Simulation summary

- otherwise H-terminated Si(001)-(2×1), reaction SiH4(g) → SiH3* + H* (dissociative adsorption) at the two atoms of one dimer (bare Si and bare Si), 2.36 nm² slab cell: HSE06-D3(BJ)//r2SCAN+rVV10 (remark: not checked against measurements) adsorption energy of the reactant before it reacts (negative values mean binding) -0.41 eV, energy change on going from the separated reactants to the product -2.45 eV
- amorphous SiO2 with 4.1 Si-CH3 per nm², etch step (*O)3Si(CH3) + H2O(g) → (*O)3Si(OH) + CH4(g) (H2O replacing CH3), at the Si that starts bonded to O at 1.61, O at 1.64, O at 1.66 and C at 1.84 Å, whose 1.84 Å bond breaks, 1.45 nm² cell: HSE06-D3(BJ)//r2SCAN+rVV10 (remark: not checked against measurements; one patch of a glass that a learned potential made; one site of one small amorphous model) ΔE_ads prior to reaction (< 0 when bound) -0.37 eV
- Si(001) 2×1 surface, H-terminated away from the reaction site, with one C atom in the nearest top-layer site of the same kind not bonded to the reaction site, reaction B2H6(g) → BH3* + BH3(g) (dissociative adsorption) at the two atoms of one dimer (bare Si and bare Si), 2.36 nm² slab cell: rev-vdW-DF2//r2SCAN+rVV10 (remark: not checked against measurements) adsorption energy of the reactant before it reacts (negative values mean binding) -0.28 eV, E_rxn (separated products vs. separated reactants) -0.04 eV
- H-covered Ge(111), reaction BCl3(g) + H* → BCl2* + HCl(g) (exchange with a surface group; the two bonds swap partners) at a surface Ge atom, 1.25 nm² cell: ωB97M-V//r2SCAN+rVV10 (remark: not checked against measurements) adsorption energy of the reactant before it reacts (negative values mean binding) -0.12 eV, E_rxn (separated products vs. separated reactants) 0.49 eV, E_rxn with the gaseous product still adsorbed, relative to the separated reactants 0.33 eV, energy needed to release the adsorbed product into the gas phase 0.16 eV
- H-covered Si(001)-2×1, reaction Si3H8(g) + H* → SiH3* + Si2H6(g) (exchange with a surface group; the molecule's Si atom gives one of its own H atoms to the leaving group, and takes the surface's) at a surface Ge atom next to Si, 2.36 nm² cell: HSE06-D3(BJ)//r2SCAN+rVV10 (remark: not checked against measurements) adsorption energy of the reactant before it reacts (negative values mean binding) -0.63 eV, E_rxn (separated products vs. separated reactants) -0.43 eV, E_rxn with the gaseous product still adsorbed, relative to the separated reactants -0.92 eV, energy needed to release the adsorbed product into the gas phase 0.49 eV